Computed values

Crystal & Space group & System & Functional & Remark & Result \\
\hline
SiF4 adsorbed on fluorinated rutile TiO2(110), with 5.2 terminal F and 5.2 bridging F per nm² & - & coverage 0.87 per nm², intact & r²SCAN+rVV10 & the surface is metastable, as it has a lower form & E$_{def}$(surface) 0.01 eV; energy cost of distorting the adsorbate from its free geometry to its adsorbed geometry 0.01 eV; adsorbate-slab interaction energy, excluding deformation energies -0.34 eV; ΔE$_c$,nl on adsorption (nonlocal dispersion term) -0.19 eV; zero-point energy change upon adsorption (ΔZPE) 0.02 eV; maximum harmonic frequency of the adsorbate 1031 cm^-1 \\
α-aluminium oxide & R$\bar{3}$c & Os$_\text{Al}$ defect, M$_{tot}$ = 1 μ_B at q = 0, M$_{tot}$ = 0 μ_B at q = -1 & r2SCAN & such energies were too low in their lab check & vertical emission energy for radiative capture of an electron by the defect in charge state 0 1.86 eV; vertical defect-to-conduction-band transition energy, initial charge -1 4.07 eV; vertical emission energy for radiative capture of a hole by the defect in charge state -1 3.09 eV; vertical photoionization energy for hole emission from charge state 0 5.29 eV \\
wz-AlN with a cation-site Sc concentration of 25% & - & (0001) layer biaxially strained by +2%, one Al$_{36}$Sc$_{12}$N$_{48}$ quasirandom cell, no configurational averaging & r2SCAN & not checked against measurements & clamped static relative permittivity perpendicular to the c axis 9.40; static dielectric constant along c at fixed strain 13.36 \\
amorphous In-Ga-Zn oxide (In:Ga:Zn = 3:1:1) & - & O atom (bonded to 2 In and 1 Ga; 2.79 Å from the defect) at an O vacancy holding one H (charge +1; as H on metal; the missing O was bonded to 3 In and 1 Ga; nearest metals Ga at 2.0 Å, In at 2.3 Å, In at 2.4 Å, In at 2.5 Å and In at 2.9 Å) & r2SCAN & not checked against measurements; a learned potential made the glass; without the cell's charged background, about 0.2 eV higher per unit of positive charge; with the core hole its sign may differ & O 1s binding energy shift in the initial-state approximation, relative to the O mean in the pristine film 0.12 eV; O 1s binding energy shift without final-state effects, relative to the same atom in the absence of the defect 0.33 eV \\
gaseous SeMe(SH) & - & name: methyl(sulfanyl)selenium & binary-encounter-Bethe (BEB) theory on Hartree-Fock orbitals with an ωB97M-V threshold & not checked against measurements & total electron impact ionisation cross-section at 10 eV 0.284 Å²; total electron impact ionisation cross-section at 12 eV 1.10 Å²; total electron impact ionisation cross-section at 15 eV 2.64 Å²; total electron impact ionisation cross-section at 20 eV 5.30 Å²; total electron impact ionisation cross-section at 30 eV 8.67 Å²; total electron impact ionisation cross-section at 50 eV 11.0 Å² \\
monoclinic hafnium dioxide & P2$_1$/c & (V$_\text{O}$ + N$_\text{O}$) complex, ground-state structure at each charge state q & DD-r²SCAN & not checked against measurements & relaxation volume in charge state +1 with the Fermi level at the valence band maximum 0.8 Å^3; Ω$_{rel}$ for q = +1 with E$_F$ at the conduction-band minimum 2.1 Å^3; formation energy shift per percent of tensile biaxial (001) strain, q = +1, at E$_F$ = E$_V$ 19 meV/%; strain coefficient of the formation energy for uniaxial stress along [100], tension positive, charge state q = +1, E$_F$ = VBM 14 meV/% \\
otherwise hydrogen-covered (110) surface of silicon & - & reaction Si2Cl6(g) → SiCl3* + SiCl3* (dissociative adsorption) at two bonded surface atoms (bare Si and bare Si), simulation box cross-sectional area: 1.25 nm2 & r²SCAN+rVV10 & - & length of the new Si-Si bond in the product (shorter of two) 2.44 Å; length of the new Si-Si bond in the product (longer of two) 2.45 Å \\
the gas-phase reaction HfCl3(OH) → HfCl2(OH) + Cl & - & - & a collision-limit estimate on ωB97M-V//PBE0-D3(BJ) & not checked against measurements & log10 of an upper bound on the high-pressure rate constant in s⁻¹ at 200 °C -39.1; log10 of an upper bound on the high-pressure rate constant in s⁻¹ at 300 °C -29.3; log10 of an upper bound on the high-pressure rate constant in s⁻¹ at 400 °C -22.5 \\
one Sn atom on free-standing graphene with a single C vacancy whose 3 rim atoms are replaced by N & - & - & rev-vdW-DF2 on r²SCAN+rVV10 geometries & the same calculation in r2SCAN+rVV10 missed its lab check & −ΔE$_{ads}$ at the most stable site, relative to the free atom 4.50 eV; E$_{TS}$ − E$_{free}$ atom for penetration through the sheet 1.04 eV; energy at the most stable site relative to an adatom on the pristine sheet -4.02 eV; energy relative to an adatom on the pristine sheet at the transition state for passing through 1.51 eV \\
amorphous ternary oxide containing indium and gallium in a mole ratio of 1 to 1 & - & O atom (bonded to 2 In and 1 Ga; 2.88 Å from the defect) at an O vacancy holding two H (charge +2; as one H on metal and a hydroxyl; the missing O was bonded to 1 In and 2 Ga; nearest metals In at 2.0 Å, Ga at 2.2 Å, Ga at 2.2 Å, Ga at 3.2 Å and In at 3.3 Å) & HSE06 on r²SCAN geometries & such values missed their lab check; a learned potential made the glass; the structure isn't a minimum in HSE06 & ¹⁷O C_Q 3.70 MHz \\
InGaZnO$_4$ (amorphous, quench rate = 3 K/ps) & - & O atom (bonded to 2 Ga and 1 Zn; 3.58 Å from the defect) at interstitial H (charge -1; as a hydroxyl; nearest metals Zn at 2.3 Å, Ga at 2.3 Å, In at 2.5 Å, Ga at 2.8 Å and In at 2.8 Å) & r2SCAN & not checked against measurements; a learned potential made the glass; it may ionize in a larger cell; metals trap two of the electrons, and in HSE06 such forms are almost never as stable as charge +1; without the cell's charged background, about 0.2 eV higher per unit of positive charge; with the core hole its sign may differ & O 1s binding energy shift in the initial-state approximation, relative to the O mean in the pristine film 0.10 eV; O 1s binding energy shift without final-state effects, relative to the same atom in the absence of the defect -0.07 eV \\
4H-SiC & P63mc & Mg on C's site, 4H polytype, quasi-cubic (k) C site, neutral, Mg relaxed off the site, like an interstitial beside a vacancy & r2SCAN & - & off-center displacement of Mg 1.36 angstrom \\